Computed values

Q: What does r2SCAN with semicore states give for an O atom (bonded to 2 Ga and 2 Zn at 1.84 to 2.33 Å) in amorphous phase of InGaZnO<sub>4</sub> (270 K/ps quench) (defect-free, quenched sample 6) (remark: such values missed their lab check; a learned potential made the glass)?
A: The quadrupole coupling C_Q of ¹⁷O is 2.97 MHz.